First-principles data

Q: What does r2SCAN meta-GGA give for the point defect As_i in 4H-silicon carbide (in the most stable geometry along its diffusion pathway) (remark: a rival form or path lies close; not checked against measurements)?
A: The relaxation volume ΔV_rel of the +1 charge state, Fermi energy at the valence band edge is 28.3 Å^3 and the relaxation volume of the defect with charge +1, electron chemical potential at the CBM is 28.7 Å^3.

Q: What does r2SCAN meta-GGA give for a struck As lattice atom in cubic gallium arsenide (space group F-43m) (PKA bonded to 4 Ga, 144-atom supercell, T = 0 K, recoil about 3° off [-1-1-1] and 3° from the direction to a bonded neighbor, impact parameter 0.1 Å with the Ga atom 2.5 Å ahead, single trajectory at a PKA energy of 10.9 eV) (remark: not checked against measurements)?
A: The stored defect energy after relaxation is 5.29 eV.

Q: What does r²SCAN+rVV10 give for Pca2₁ Hf0.5Zr0.5O2 with 6.25% La on cation sites, compensated by vacancies on 1.56% of O sites (zero stress, single Hf15Zr15La2O63 SQS, homogeneous polarization switching via the tetragonal phase) (remark: this method missed its lab check; the tetragonal structure is distorted; real films switch at far lower fields)?
A: The intrinsic Ec from the steepest slope of the path (forward) is 18.6 MV/cm and the Ec (intrinsic, max. path slope, backward) is 7.2 MV/cm.

Task: estimate the r²SCAN with semicore states result for an O atom (bonded to 1 In, 1 Ga and 2 Zn at 1.85 to 2.33 Å) in amorphous multicomponent oxide with In, Ga and Zn cations in a mole ratio of 4:2:3 (pristine, quenched model 3) (remark: such values missed their lab check; a learned potential made the glass).
Answer: ¹⁷O quadrupole coupling constant (C_Q) 2.09 MHz

Task: estimate the r²SCAN+rVV10 with PBEsol's Born charges and ε∞ result for Sr-site-substituted SrTiO3 in the perovskite structure (4 Ba per 8 f.u.) (one quasi-random cell, (001) film clamped to the lattice of LaNiO3, space group P42mc, pseudocubic axes a ≤ b, single domain at 0 K and fixed strain) (remark: this method missed its lab check; functionals give different forms of the perovskite cell; for one orientation of the dopants; the cell is polar, so this may be a frozen ferroelectric's response; omits the quantum motion that keeps real SrTiO3 non-polar).
Answer: isotropic average of the static dielectric tensor 37.6, total (electronic + ionic) out-of-plane dielectric constant 19.2, a-axis static dielectric constant 46.8, static permittivity in the b direction 46.8 and εc(0) 19.2

Q: What does DFT-LDA give for a bilayer van der Waals heterostructure of PtSe2 on HfS2 in the antiparallel AbC BaC configuration (bottom-up stacking notation, uppercase anions, strained into a commensurate 1×1 cell) (remark: not checked against measurements)?
A: The E − E(AbC AcB) is 21.63 meV per unit cell, the d_int (distance between the layers' facing atomic planes) is 2.943 Å, the ΔV (top vacuum − bottom vacuum) is -139.1 mV, the rigid-layer shear (C) mode frequency is 11.1 cm-1 and the layer-breathing mode (LBM) frequency for rigid layers is 26.5 cm-1.

Q: What does ωB97X-D3(BJ) give for gaseous MoBr2(CO) (name: dibromo(carbonyl)molybdenum)?
A: The ZPE correction is 0.243 eV, the lowest harmonic vibrational frequency is 16 cm-1 and the harmonic wavenumber of the highest-frequency mode is 2170 cm-1.

Q: What does transition-state theory on rev-vdW-DF2//r²SCAN+rVV10 give for the reaction RuCpEt(CO)2 → Ru(C5H5)Et(CO)* + CO* (RuCpEt(CO)2 = dicarbonyl(cyclopentadienyl)(ethyl)ruthenium) at a full inhibitor layer of (dimethylamino)trimethylsilane (bound by SiMe3(NMe2) → SiC5H14N* + ½ H2; 1.9 per nm²) on clean Ru(0001) surface (1.57 nm² slab cell, gas phase at 10 Pa) (remark: not checked against measurements; from a constrained structure, not a true saddle; the inhibitors move aside, over an unknown barrier; the top may be a constrained point on the way into the layer; with estimated vibrations)?
A: The log10 of the net turnover frequency in s⁻¹ at 150 °C, neglecting competing reactions is -4.2, the log10 of the net turnover frequency in s⁻¹ at 250 °C, neglecting competing reactions is -3.8 and the log10 of the net turnover frequency in s⁻¹ at 350 °C, neglecting competing reactions is -3.5.